Within RPBE, a single Cu adatom on 1.5% biaxially tensile-strained Ni(111) is found to have a distance to the closest Ni atom at the energetically most favorable site of 2.41 Å, an elevation above the unadsorbed surface's outermost atom at the energetically lowest site of 1.89 Å, a Bader charge in the most favourable adsorption site of 0.06 e, a size of the adatom's Hirshfeld spin moment at its lowest-energy binding site of 0.04 μ_B and an energy of the hcp hollow relative to the fcc hollow of 0.019 eV.
an O vacancy near the interface of amorphous SiO2 on monolayer MoS2 (7.5 Å into the amorphous SiO2 from interface 1, at a site bonded to 2 Si) was studied in HSE06+D3(BJ) (remark: one site in one model; one charge is only metastable; includes a wider rearrangement of the stack; not converged with the cell's size; this method missed its lab check; includes rebonding), where its ΔQ (+2/0) equals 25.1 amu^½ Å.
Within PBEsol ΔSCF on r2SCAN geometries, a Zr atom (bonded to 6 O at 2.04 to 2.26 Å and 1 F at 2.21 Å; bonded to the added F; 3.4 Å into the monoclinic ZrO2(010) from the electrode's outer plane) at interstitial F (2.1 Å into the monoclinic ZrO2(010) from the electrode's outer plane) in a stack of monoclinic ZrO2(010) between TiN(001) electrodes with 5.5 more O per nm² (remark: atoms' shifts narrowly missed their lab check; one small model of the interface; includes a wider rearrangement of the stack; without the defect, a final state screened by an electron from the metal, up to 1 eV under the poorly screened one; a final state screened by an electron from the metal, up to 1 eV under the poorly screened one) is found to have a Zr 3d core-level shift relative to the same atom in the defect-free structure of 0.27 eV, a Zr 3d initial-state shift referenced to the same atom without the defect of 0.27 eV and a ΔE_B^final(Zr 3d), screening term only, vs. the same atom without the defect of 0.00 eV.
one additional S atom incorporated in an amorphous Ti35Si22N43 matrix (most stable site in one supercell, with Ti atoms at 2.42, 2.45, 2.49 and 2.59 Å) was studied in r²SCAN (remark: a most stable site has a host atom moved to another place, and a lower one may have been missed; a learned potential made the glass), where its partial charge on sulfur from Bader analysis equals -1.13 e, its estimated partial volume per S atom equals 22.4 Å³, its ΔM on S incorporation equals -0.43 μ_B and its largest displacement of any host atom (here N) equals 4.01 Å.
Within r2SCAN on r2SCAN+rVV10 geometries, an O atom (in C9H17N2O3Zr; bonded to C and O; accepting an H bond from O; one of 2 alike) of the adsorbed product of the step O-Zr(C5H5)(NMe2)2* + O3 → O-Zr(NMe2)2(C5H5O3)* (earlier: ZrCp(NMe2)3 binds at O-H and loses NMe2 as HNMe2) on (101) surface of α-cristobalite SiO2 with a single-silanol density of 4.9 nm⁻² (adsorbed at an areal density of 0.61/nm²) (remark: the product may have lower forms; less sure, as electrons probably drifted into a level that the hole pulls down) is found to have an atoms-in-molecules (AIM) charge on O with the core vacancy present and its charge counted of -0.34 e and a ΔN_Bader of the adsorbate (core-hole state minus ground state, overestimates charge transfer) of 0.10.
Within LAK + Landauer transport, P substituting for Ti at the (101) twin boundary in C54 TiSi2 (2.49 solute atoms per nm², with a the shortest axis and c the longest) (remark: the same calculation in r2SCAN missed its lab check on pure metals' clean boundaries; the solute changed the boundary's structure; may not be converged) is found to have an excess specific resistance relative to the clean boundary of 0.178 fΩ m², a RA of 1.14 fΩ m², a R̄ of 42.5 % and a Landauer conductance divided by cross-sectional area of 0.3720 ×10¹⁵ S/m².
Within PBEsol on r2SCAN geometries, bismuth at a substitutional site in Rh (metallic rhodium) (#225) (remark: not checked against measurements) is found to have a solution energy of Bi relative to bulk Bi of 0.96 eV.
Within rev-vdW-DF2, atomic Al adsorbed on Al/Ir-terminated IrAl(110) precovered with 7.8 Cl per nm² (1.02 nm² cell) (remark: the surface itself rearranges; the layer rearranges into a higher form than its reference, and a lower one may exist; an adsorbed state may be short-lived) is found to have a sum of net atomic Bader charges over the adsorbate of 1.26 e, an adsorption-induced work function change of -0.17 eV and a maximum harmonic vibrational wavenumber of the adsorbate of 314 1/cm.
Within r2SCAN-D4/SMD//B3LYP-D4, hydrolysis of the Ge–O bond of Ge(OH)F2-OSiH3 (a cluster model of SiGe oxide) in aqueous solution (+3 explicit H2O, pure H2O, associative) (remark: this method missed its lab check; in ωB97M-V/SMD it lies below a neighboring minimum, so is no barrier from that side) is found to have a TS3 Gibbs energy vs. free reactants (2 H transfers, 25 °C) of -7.7 kJ mol⁻¹ and a Gibbs free energy of the fourth transition state (H transfer) relative to the separated reactants at 25 °C of -4.7 kJ mol⁻¹.
Within detailed balance with unit sticking on optB88-vdW//rev-vdW-DF2, cyclo[C(CH3)CH2CH2CH2CH] adsorbed on Hf/N-terminated HfN(100) (remark: the same calculation in rev-vdW-DF2 missed its lab check on binding energies) is found to have a base-10 logarithm of the desorption rate constant in s⁻¹ at 200 °C of 4.5, a base-10 logarithm of the desorption rate constant in s⁻¹ at 300 °C of 6.8 and a base-10 logarithm of the desorption rate constant in s⁻¹ at 400 °C of 8.5.
The etch step (*Si)SiF3 → *SiF + SiF2(g) (SiF2 leaving; once the site has reacted with 2 F2) on (2×1)-reconstructed Si(100) carrying one F on every dimer atom (1.18 nm² supercell) was studied in rev-vdW-DF2//r2SCAN+rVV10 (remark: r2SCAN+rVV10 missed its lab check on barriers), where its reverse activation energy from the adsorbed products equals 0.21 eV.
The band of the rock of CH3 bonded to three Mo (mixed with the symmetric Mo-C stretch of CH3 bonded to three Mo; the lower in wavenumber of 2 such; one mode per cell) at the reacting site after the step NMe2* → NMe* + CH3* (earlier: NMe2 is adsorbed alone) on bare molybdenum (110) substrate (1.1 nm² surface cell) was studied in rev-vdW-DF2 (remark: such values missed their lab check in r2SCAN+rVV10; the product may have lower forms), where its harmonic frequency equals 452 1/cm.